Simulation summary

When the aqueous conversion of [Sc(OH)4(H2O)2]⁻ (distorted octahedral, singlet) to [Sc(OH)4(H2O)]⁻ (trigonal bipyramidal, singlet) (balanced by liquid water) is calculated with LC-ωPBE-D3(BJ)/SMD//B3LYP-D4 with no outer waters (remark: not checked against measurements), the Gibbs energy change under standard-state conditions at 25 °C is -18.8 kJ/mol.
We ran r²SCAN-D4/SMD//B3LYP-D4 with no outer waters on the aqueous conversion of [In(C2O4)3]³⁻ (distorted octahedral, singlet, ligand bound by 6 carboxyl O) to [In(C2O4)3(H2O)]³⁻ (capped trigonal prismatic, singlet, ligand bound by 6 carboxyl O) (balanced by liquid water; ligand, in any protonation state: oxalate) (remark: not checked against measurements) and found that its Gibbs energy change under standard-state conditions at 25 °C is 18.4 kJ/mol.
We ran LC-ωPBE-D3(BJ)/SMD//B3LYP-D4 with no outer waters on the aqueous conversion of [TiOCl3(H2O)2]⁻ (distorted octahedral, singlet) to [TiOCl3(H2O)]⁻ (square pyramidal, singlet) (balanced by liquid water) (remark: not checked against measurements) and found that its Gibbs energy change under standard-state conditions at 25 °C is -5.7 kJ/mol.
We ran ωB97M-V/SMD//B3LYP-D4 with no outer waters on the aqueous conversion of [Sc(HO2)3(H2O)3] (distorted dodecahedral, singlet, ligand bound by 3 O and 2 OH, protonated at O and coordinated O ×2) to [Sc(HO2)3(H2O)2] (pentagonal bipyramidal, singlet, ligand bound by 3 O and 2 OH, protonated at O and coordinated O ×2) (balanced by liquid water; ligand, in any protonation state: peroxide) (remark: not checked against measurements) and found that its Gibbs energy change under standard-state conditions at 25 °C is -0.5 kJ/mol.
We ran PBE0-D3(BJ)/SMD//B3LYP-D4 with no outer waters on the aqueous conversion of [Co(NO3)(OH)(H2O)4] (octahedral, quartet, ligand bound by 1 O) to [Co(NO3)(OH)(H2O)3] (octahedral, quartet, ligand bound by 2 O) (balanced by liquid water; ligand, in any protonation state: nitrate) (remark: not checked against measurements) and found that its Gibbs energy change under standard-state conditions at 25 °C is -6.2 kJ/mol.
We ran PBE0-D3(BJ)/SMD//B3LYP-D4 with no outer waters on the aqueous conversion of [HfCl2(OH)3(H2O)]⁻ (octahedral, singlet) to [HfCl2(OH)3(H2O)2]⁻ (pentagonal bipyramidal, singlet) (balanced by liquid water) (remark: not checked against measurements) and found that its Gibbs energy change under standard-state conditions at 25 °C is 37.5 kJ/mol.
When the aqueous conversion of [In(H2PO2)(H2O)5]²⁺ (octahedral, singlet, ligand bound by 1 O) to [In(H2PO2)(H2O)6]²⁺ (pentagonal bipyramidal, singlet, ligand bound by 1 O) (balanced by liquid water; ligand, in any protonation state: hypophosphite) is calculated with ωB97M-V/SMD//B3LYP-D4 with no outer waters (remark: not checked against measurements), the Gibbs energy change under standard-state conditions at 25 °C is 21.0 kJ/mol.
We ran LC-ωPBE-D3(BJ)/SMD//B3LYP-D4 with no outer waters on the aqueous conversion of [Co(HO2)2(H2O)3] (trigonal bipyramidal, quartet, ligand bound by 2 O, protonated at O ×2) to [Co(HO2)2(H2O)4] (octahedral, quartet, ligand bound by 2 O, protonated at O ×2) (balanced by liquid water; ligand, in any protonation state: peroxide) (remark: not checked against measurements) and found that its Gibbs energy change under standard-state conditions at 25 °C is 16.8 kJ/mol.
We ran LC-ωPBE-D3(BJ)/SMD//B3LYP-D4 with no outer waters on the aqueous conversion of [Co(C2H4O7P2)(H2O)3]⁻ (octahedral, quintet, ligand bound by 1 alcohol O and 2 phosphoryl O, protonated at phosphoryl O) to [Co(C2H4O7P2)(H2O)4]⁻ (octahedral, singlet, ligand bound by 1 alcohol O and 1 phosphoryl O, protonated at phosphoryl O) (balanced by liquid water; ligand, in any protonation state: 1-hydroxyethane-1,1-diphosphonate) (remark: not checked against measurements; a ligand is largely a radical, so the oxidation state is only formal) and found that its Gibbs energy change under standard-state conditions at 25 °C is 30.4 kJ/mol.
When the aqueous conversion of [WO2(HPO4)(OH)(H2O)2]⁻ (octahedral, singlet, ligand bound by 1 phosphoryl O, protonated at phosphoryl O) to [WO2(HPO4)(OH)(H2O)]⁻ (octahedral, singlet, ligand bound by 2 phosphoryl O, protonated at phosphoryl O) (balanced by liquid water; ligand, in any protonation state: phosphate) is calculated with ωB97M-V/SMD//B3LYP-D4 with 12 explicit outer waters and a learned potential's vibrations (remark: not checked against measurements; unsure by about 10 kJ/mol), the Gibbs energy change under standard-state conditions at 25 °C is 6.0 kJ/mol.
When the aqueous conversion of [TiO(H2PO4)(H2O)4]⁺ (distorted octahedral, singlet, ligand bound by 1 phosphoryl O, protonated at phosphoryl O ×2) to [TiO(H2PO4)(H2O)3]⁺ (square pyramidal, singlet, ligand bound by 1 phosphoryl O, protonated at phosphoryl O ×2) (balanced by liquid water; ligand, in any protonation state: phosphate) is calculated with ωB97M-V/SMD//B3LYP-D4 with no outer waters (remark: not checked against measurements), the Gibbs energy change under standard-state conditions at 25 °C is 7.4 kJ/mol.
When the aqueous conversion of [Ti(C2H5O2)(OH)3] (trigonal bipyramidal, singlet, ligand bound by 1 alcohol O and 1 alcohol OH, protonated at coordinated alcohol O) to [Ti(C2H5O2)(OH)3(H2O)2] (octahedral, singlet, ligand bound by 1 alcohol O, protonated at alcohol O) (balanced by liquid water; ligand, in any protonation state: ethylene glycol) is calculated with ωB97M-V/SMD//B3LYP-D4 with 12 explicit outer waters and a learned potential's vibrations (remark: not checked against measurements; unsure by about 10 kJ/mol), the Gibbs energy change under standard-state conditions at 25 °C is 27.0 kJ/mol.
When the aqueous conversion of [WO2(C2H4NO2)(OH)(H2O)] (distorted octahedral, singlet, ligand bound by 1 amine N and 1 carboxyl O) to [WO2(C2H5NO2)(OH)2(H2O)] (octahedral, singlet, ligand bound by 1 carboxyl O, protonated at amine N) (balanced by liquid water; ligand, in any protonation state: glycinate) is calculated with ωB97M-V/SMD//B3LYP-D4 with no outer waters (remark: not checked against measurements), the Gibbs energy change under standard-state conditions at 25 °C is 3.2 kJ/mol.
When the aqueous conversion of [MoO3(C2H5O2)]⁻ (trigonal bipyramidal, singlet, ligand bound by 1 alcohol O and 1 alcohol OH, protonated at coordinated alcohol O) to [MoO2(C2H4O2)(OH)(H2O)]⁻ (octahedral, singlet, ligand bound by 2 alcohol O) (balanced by liquid water; ligand, in any protonation state: ethylene glycol) is calculated with ωB97M-V/SMD//B3LYP-D4 with 12 explicit outer waters and a learned potential's vibrations (remark: not checked against measurements; unsure by about 10 kJ/mol), the Gibbs energy change under standard-state conditions at 25 °C is 11.0 kJ/mol.
We ran r²SCAN-D4/SMD//B3LYP-D4 with no outer waters on the aqueous conversion of [Cd(C5H7O2)(H2O)5]⁺ (pentagonal bipyramidal, singlet, ligand bound by 2 carbonyl O) to [Cd(C5H7O2)(H2O)4]⁺ (octahedral, singlet, ligand bound by 2 carbonyl O) (balanced by liquid water; ligand, in any protonation state: acetylacetonate) (remark: not checked against measurements) and found that its Gibbs energy change under standard-state conditions at 25 °C is -16.7 kJ/mol.
When the aqueous conversion of [TiCl(H2O)5]³⁺ (octahedral, singlet) to [TiCl(H2O)7]³⁺ (square antiprismatic, singlet) (balanced by liquid water) is calculated with ωB97M-V/SMD//B3LYP-D4 with no outer waters (remark: not checked against measurements), the Gibbs energy change under standard-state conditions at 25 °C is 29.9 kJ/mol.
We ran PBE0-D3(BJ)/SMD//B3LYP-D4 with no outer waters on the aqueous conversion of [Co(C10H12N2O8)(H2O)]²⁻ (capped trigonal prismatic, quartet, ligand bound by 2 amine N and 4 carboxyl O) to [Co(C10H12N2O8)]²⁻ (octahedral, quartet, ligand bound by 2 amine N and 4 carboxyl O) (balanced by liquid water; ligand, in any protonation state: ethylenediaminetetraacetate) (remark: not checked against measurements) and found that its Gibbs energy change under standard-state conditions at 25 °C is -16.6 kJ/mol.
We ran PBE0-D3(BJ)/SMD//B3LYP-D4 with no outer waters on the aqueous conversion of [Hg(C6H5N3)(OH)(H2O)2]⁺ (distorted seesaw, singlet, ligand bound by 1 ring N, protonated at ring N) to [Hg(C6H5N3)(OH)(H2O)]⁺ (T-shaped, singlet, ligand bound by 1 ring N, protonated at ring N) (balanced by liquid water; ligand, in any protonation state: benzotriazole) (remark: not checked against measurements) and found that its Gibbs energy change under standard-state conditions at 25 °C is -6.2 kJ/mol.
We ran ωB97M-V/SMD//B3LYP-D4 with 12 explicit outer waters and a learned potential's vibrations on the aqueous conversion of [Ga(C4H5NO2)(OH)(H2O)4]²⁺ (octahedral, singlet, ligand bound by 1 carbonyl O, protonated at amide N) to [Ga(C4H4NO2)(H2O)5]²⁺ (octahedral, singlet, ligand bound by 1 amide N) (balanced by liquid water; ligand, in any protonation state: succinimidate) (remark: not checked against measurements; unsure by about 10 kJ/mol) and found that its Gibbs energy change under standard-state conditions at 25 °C is 12.0 kJ/mol.
When the aqueous conversion of [SnF2(H2O)] (trigonal pyramidal, singlet) to [SnF2(H2O)2] (seesaw, singlet) (balanced by liquid water) is calculated with ωB97M-V/SMD//B3LYP-D4 with 12 explicit outer waters and a learned potential's vibrations (remark: not checked against measurements; unsure by about 10 kJ/mol), the Gibbs energy change under standard-state conditions at 25 °C is 19.0 kJ/mol.
When the aqueous conversion of [Ru(C2H7O7P2)(H2O)5]²⁺ (octahedral, doublet, ligand bound by 1 phosphoryl O, protonated at alcohol O and phosphoryl O ×3) to [Ru(C2H7O7P2)(H2O)4]²⁺ (octahedral, doublet, ligand bound by 1 alcohol OH and 1 phosphoryl O, protonated at coordinated alcohol O and phosphoryl O ×3) (balanced by liquid water; ligand, in any protonation state: 1-hydroxyethane-1,1-diphosphonate) is calculated with LC-ωPBE-D3(BJ)/SMD//B3LYP-D4 with no outer waters (remark: not checked against measurements), the Gibbs energy change under standard-state conditions at 25 °C is 6.9 kJ/mol.
We ran PBE0-D3(BJ)/SMD//B3LYP-D4 with no outer waters on the aqueous conversion of [TaO(C2H4NO2)2(OH)(H2O)] (distorted pentagonal bipyramidal, singlet, ligand bound by 2 amine N and 2 carboxyl O) to [TaO(C2H4NO2)(C2H5NO2)(OH)2] (octahedral, singlet, ligand bound by 1 amine N and 2 carboxyl O, protonated at amine N) (balanced by liquid water; ligand, in any protonation state: glycinate) (remark: not checked against measurements) and found that its Gibbs energy change under standard-state conditions at 25 °C is 4.0 kJ/mol.
We ran ωB97M-V/SMD//B3LYP-D4 with no outer waters on the aqueous conversion of [Fe(H2O)6]²⁺ (octahedral, quintet) to [Fe(H2O)5]²⁺ (trigonal bipyramidal, quintet) (balanced by liquid water) (remark: not checked against measurements) and found that its Gibbs energy change under standard-state conditions at 25 °C is 20.1 kJ/mol.
When the aqueous conversion of [Ti(NO2)(OH)3(H2O)] (distorted octahedral, singlet, ligand bound by 2 O) to [TiO(NO2)(OH)(H2O)3] (octahedral, singlet, ligand bound by 1 O) (balanced by liquid water; ligand, in any protonation state: nitrite) is calculated with ωB97M-V/SMD//B3LYP-D4 with no outer waters (remark: not checked against measurements), the Gibbs energy change under standard-state conditions at 25 °C is 25.0 kJ/mol.